First-principles data

| formula | case | functional | remark | result |
|---|---|---|---|---|
| the first transition state in the aqueous cleavage of the Mo-N bond of MoO2(OH)-NHMoO2OH (a cluster model of the oxidised surface of a nitride of Mo) by HF with H3O⁺ | 3 further explicit waters, etchant at 1 mol/L, its parts already together, a path on which the metal first binds the new group; at this point: Mo-F forms and H transfer | B3LYP-D4/C-PCM | - | Mo-N distance (bond to the leaving group) 2.079 Å; magnitude of the imaginary frequency 61 cm-1; Mo-F distance (forming bond) 2.816 Å; angle between the forming bond and the bond to the leaving group 68 degrees |
| gas-phase protolysis MoO2(acac)2 + (CH3)3CNH2 → MoO2((CH3)3CNH)(acac) + Hacac | Hacac: acetylacetone (enol), acac: acetylacetonate | ωB97X-D3(BJ) | - | Mo-N distance (new bond in the first product) 1.93 Å; Mo-N Mayer bond order (new bond in the first product) 1.04; Hirshfeld charge on the Mo in the first product 0.92 e; H-O distance (new bond in the second product) 1.01 Å; H-O Mayer bond order (new bond in the second product) 0.86 |
| second intermediate in the aqueous cleavage of the Mo-N bond of MoO2(OH)-NHMoO2OH (a cluster model of the oxidised surface of a nitride of Mo) by H2O2 (keeping its O-O bond) | 3 further explicit waters, etchant at 1 mol/L, a path on which the metal first binds the new group; at this point: with the bond whole and a new group other than water on the metal | B3LYP-D4/C-PCM | - | Mo-N distance (bond to the leaving group) 2.200 Å |
| transition state of the gas-phase reaction MoH2Cp2 + Si(OH)(NH2)3 → MoH2(OSi(NH2)3)Cp + CpH | singlet path; second reactant: a molecular model of a silanol on nitride; surface modeled: silicon nitride | ωB97X-D3(BJ) | another of the model's groups binds in the highest saddle, which may lie too low | Mo-N distance (additional bond between the two reactants) 2.31 Å; Mo-N Mayer bond order (additional bond between the two reactants) 0.40; total Hirshfeld charge on the first reactant's atoms -0.08 e |